DFT results

| Crystal | Symmetry | System | Functional | Remark | Defect formation energy [eV] |
|---|---|---|---|---|---|
| Ga2AlN3 | Pm | neutral N vacancy (site 6 of 6), 24-atom cell, from the pure elements | PET-MAD-S 1.6 (machine-learned potential) | - | 2.87 |
| SrCa2CuF8 | P-1 | neutral H interstitial, 36-atom cell, from the pure elements | MS0 | doubtful: it includes the strain energy of another functional's geometry | 0.88 |
| Sn5S8Se2 | P-3m1, No. 164 | neutral Se on the S site (site 1 of 4), 45-atom cell, from the pure elements | SCAN+rVV10 | doubtful: it includes the strain energy of another functional's geometry | 0.27 |
| intermetallic Ru2NiCuAl2 | P4mm, No. 99 | neutral Ni on the Cu site, 24-atom cell, from the pure elements | PET-OMat-S (machine-learned potential) | - | -0.08 |